DFT results

Formula; System; Theory; Calculated gap between the highest occupied and lowest unoccupied levels [eV]
chalcopyrite CdSnAs2; Au_Sn defect, 1 out of 8; vdW-DF3-opt2; 0.000